Calculated properties

O vacancy near the interface of monoclinic ZrO₂ with its (001) face on amorphous SiO₂, 0.5 Å deep, m-ZrO₂ side of interface 2, 1×Si + 2×Zr coordinated site by HSE06 (remark: one site in one model; a metastable level; this method missed its lab check) → transition level above valence band of monoclinic ZrO2 (+1/0) 3.41 eV, transition level below conduction band of monoclinic ZrO2 (+1/0) 1.80 eV, transition level above valence band of amorphous SiO2 (+1/0) 4.03 eV, transition level below conduction band of amorphous SiO2 (+1/0) 3.44 eV